Calculated properties

| formula | symmetry | case | theory | density of states within about 0.4 eV of the Fermi level [states/eV per atom] |
|---|---|---|---|---|
| fluorite-type CoSi2 | Fm-3m | Al substituting for Si, 1 in 16 | optB88-vdW | 0.388 |
| tetragonal BaSrRuO4 | No. 107 | - | r2SCAN | 0.499 |